formula; space group; functional; remark; result
CsAgAu2Se2; C2/m; r2SCAN meta-GGA; -; "lowest zone-center optical phonon frequency (negative if imaginary) 39.31 cm^-1; direction-averaged optical dielectric constant 5.142; polarization-averaged long-wavelength refractive index 2.268"
La3CuAl3Ge2; P-62m; r2SCAN meta-GGA; -; "density ρ 5.748 g/cc; mean nearest-neighbor separation 2.850 Å; lattice parameter a 7.345 Å; c-axis lattice parameter 4.367 Å; mean distance d_avg of the 9 nearest atoms from the Cu site 2.798 Å"
ordered Ga0.5In0.5As0.5P0.25Sb0.25; P2; DFT (PBEsol); without LO-TO splitting; ω_max(Γ) 305 cm^-1
ordered HgSe0.2Te0.8; Imm2; PET-OMat-S (machine-learned potential); without LO-TO splitting; ω_max(Γ) 146 cm^-1